monoclinic gallium oxide, aluminum substitutional on gallium neighboring a tin substitutional on gallium by DFT-HSE06 => binding energy (positive if they attract) (Fermi level at the host's own trapped hole's level) 0.01 eV, binding energy (positive if they attract) (Fermi level at mid-gap) 0.01 eV, binding energy (positive if they attract) (Fermi level at the conduction band's bottom) 0.01 eV, binding energy (positive if they attract) (between neutral defects) 0.01 eV